Simulation summary

initially clean Cu(111) with 4.6 H atoms added per nm², recoil ejection of CuH from the surface, outward kick normal to the surface on all of CuH including shared ligands, 9 Cu-Cu, 1 Cu-H, 2 H-Cu bonds to the surface, Cu 0.91 Å below the highest atom, A = 0.66 nm², T = 0 K / r2SCAN / avg. Bader charge (bonded Cu neighbors, pre-kick) 0.04 e / avg. Bader charge (bonded H neighbors, pre-kick) -0.26 e